Computed values

ωB97M(2) with measured sublimation enthalpies gives the reaction Ru(MeCp)2(g) + 24 H2O(g) → Ru(s) + 12 CO2(g) + 31 H2(g) (remark: the same calculation in ωB97M-V missed its lab check) a reaction enthalpy at 298 K of 9.87 eV.
r2SCAN+rVV10 gives the reaction O-H* + Zr(NMe2)4 → O-Zr(NMe2)3* + HNMe2 (Zr(NMe2)4 = tetrakis(dimethylamido)zirconium) at a full inhibitor layer of (dimethylamino)trimethylsilane (bound by SiMe3(NMe2) + H* → SiC3H9* + C2H7N; 2.8 per nm²) on amorphous SiO2 with 4.1 OH/nm² (slab cell with a surface area of 1.45 nm²) (remark: not checked against measurements; one patch of a glass that a learned potential made; the slab has a lower form) a transition-state energy (relative to the separated reactants) of 0.74 eV, an activation barrier (from the adsorbed state) of 1.48 eV, a reaction energy (from the separated reactants to the adsorbed products) of -0.09 eV and a reaction energy (from the separated reactants to the separated products) of 0.12 eV.
r2SCAN+rVV10 on rev-vdW-DF2 geometries gives an ordered monolayer of the thiol C11H25NS (R-SH → RS* + ½ H2, R = 11-aminoundecyl) on bare Cu(111) surface (surface density 5.21 molecules per nm², 2 in each cell) (remark: this kind of calculation missed its lab check; without the metal adatoms that real thiolates bind; such changes were mostly too negative) a change in work function on coating of -1.08 eV.
RPBE gives S at the Σ19 (116)[1-10] symmetric tilt grain boundary in bcc Mo (area per solute atom of 0.61 nm²) (remark: the same calculation in r2SCAN missed its lab check) a segregation energy from a substitutional site in bulk Mo (negative if bound) (most stable site) of -2.96 eV.
r2SCAN+rVV10 predicts that a surface Hf atom (bonded to 6 O, and to O of the adsorbate; 1.3 Å below the adsorbate-free surface's top heavy atom) beside intact adsorbed CO2 on bare m-HfO2(-111) surface (adsorbate coverage of 0.76 per nm²) has a shortest bond length Hf-O of 2.10 Å, a longest bond length Hf-O of 2.22 Å and a bond length Hf-O (to the adsorbate) of 2.20 Å.
HSE gives monoclinic (P21/c) HfO2 with La on 12.5% of the cation sites, Ti on 6.25% of the cation sites and compensating vacancies on 3.12% of the O sites (stress-free, one quasi-random Hf26La4Ti2O62 cell) a mean static permittivity (at fixed strain) of 20.3, a lowest principal static permittivity (at fixed strain) of 16.8, a middle principal static permittivity (at fixed strain) of 21.6 and a highest principal static permittivity (at fixed strain) of 22.5.
r²SCAN predicts that the point defect N_i in cubic Al1 Ir1 (Pm-3m) (minimum-energy nitrogen site excluding zero-point vibrations, neighbors: 4 Al, 2 Ir) (remark: the real crystal is probably full of vacancies, unlike this ideal one; rough, from a coarse k-mesh) has a relaxation volume of 10.9 Å³.
r²SCAN predicts that the Ti atom adsorbed on Si-terminated C54-TiSi2(111) (ideal cut, with a the shortest axis and c the longest) (remark: not checked against measurements; uses lower magnetic states in which it wasn't relaxed; another, rearranged cut of this plane is lower) has an effective formation energy (against the bulk, stoichiometric crystal at 300 °C) of 1.16 eV.